{"compound": "low-density amorphous InGaZnO4 (mass density 4.75 g/cm³) containing an H_i defect", "system": "sample #2, 168 atoms", "method": "DD-PBE0 + transition-state theory with r2SCAN prefactors", "remark": "a learned potential made the glass; the activation energy is too high, to judge by measurements", "log₁₀(D / cm² s⁻¹) in charge state +1 at 100 °C": -23.8, "log₁₀(D / cm² s⁻¹) in charge state +1 at 200 °C": -19.1, "log₁₀(D / cm² s⁻¹) in charge state +1 at 300 °C": -16.0, "log₁₀(D / cm² s⁻¹) in charge state +1 at 400 °C": -13.8}